crystal, space group, system, theory, remark, result
zinc gallium tin phosphide ZnGa₂SnP₄, I4̄2m, "(102) surface plane, slab: large", the study of adsorption in HSE06 (starting from r²SCAN's structures), -, H adsorption energy (HSE06) -0.56 eV
V-Rh-Cd-Zn compound VRh₄Cd₄Zn, Cmmm, (010) surface plane, the study of adsorption in HSE06 (starting from r²SCAN's structures), -, H adsorption energy (HSE06) 0.51 eV; CO adsorption energy (HSE06) -0.09 eV; atomic hydrogen adsorption energy minus CO adsorption energy with the HSE06 hybrid functional 0.60 eV
Ba₃GeO₅(101), P4/ncc, -, the study of adsorption in HSE06 (starting from r²SCAN's structures), at this coverage, H adsorption energy (HSE06) -0.26 eV
Mg-Mo-Zn-Al compound MgMo₅Zn₄Al₁₀, I4/m, (312) surface plane, the study of adsorption in HSE06 (starting from r²SCAN's structures), -, H adsorption energy (HSE06) -0.83 eV; N adsorption energy (HSE06) -1.75 eV; hydrogen adsorption energy minus nitrogen adsorption energy with the HSE06 hybrid functional 0.92 eV
MgB₂C₂(001), Cmce, slab: large, the study of adsorption in HSE06 (starting from r²SCAN's structures), -, H adsorption energy (HSE06) -1.39 eV
inverse spinel MgFe₂O₄(001), P4₁22, -, the study of adsorption in HSE06 (starting from r²SCAN's structures), -, H adsorption energy (HSE06) -2.46 eV
Cu7Ge, P-6m2, (10-10) surface, the study of adsorption in HSE06 (starting from r²SCAN's structures), -, H adsorption energy (HSE06) -0.21 eV; S adsorption energy (HSE06) -1.20 eV; hydrogen adsorption energy minus sulfur adsorption energy with the HSE06 hybrid functional 0.99 eV
Hf₂CSb₂(0001), P3̄m1, -, the study of adsorption in HSE06 (starting from r²SCAN's structures), -, H adsorption energy (HSE06) 0.72 eV
Fe₄Sb₂O₉(100), Pbam, slab: large, the study of adsorption in HSE06 (starting from r²SCAN's structures), -, H adsorption energy (HSE06) -0.89 eV
CaAgTlIn, P21/m, (100) surface, the study of adsorption in HSE06 (starting from r²SCAN's structures), -, H adsorption energy (HSE06) -0.09 eV; CO adsorption energy (HSE06) -0.61 eV; atomic hydrogen adsorption energy minus CO adsorption energy with the HSE06 hybrid functional 0.51 eV
Mg4ZnO5, Immm, (150) surface, the study of adsorption in HSE06 (starting from r²SCAN's structures), -, H adsorption energy (HSE06) 1.37 eV
Ni9Pt4SiTe25, P3, (0001) surface, the study of adsorption in HSE06 (starting from r²SCAN's structures), -, H adsorption energy (HSE06) -0.59 eV; S adsorption energy (HSE06) -0.35 eV; hydrogen adsorption energy minus sulfur adsorption energy with the HSE06 hybrid functional -0.24 eV
scandium hafnium nitride ScHf₆N₈, Fm3̄m, (100) surface plane, the study of adsorption in HSE06 (starting from r²SCAN's structures), -, H adsorption energy (HSE06) -0.62 eV
Nb₆ZnC₃Sb₂(001), Cmcm, -, the study of adsorption in HSE06 (starting from r²SCAN's structures), -, H adsorption energy (HSE06) -1.05 eV
V2Se9, C2/c, (010) surface, the study of adsorption in HSE06 (starting from r²SCAN+rVV10's structures), -, H adsorption energy (HSE06) 0.90 eV
Pt₄GeAs₇(101̄1), R3, -, the study of adsorption in HSE06 (starting from r²SCAN's structures), on one of two sides that nearly tie, H adsorption energy (HSE06) -0.51 eV; S adsorption energy (HSE06) 0.00 eV; hydrogen adsorption energy minus sulfur adsorption energy with the HSE06 hybrid functional -0.51 eV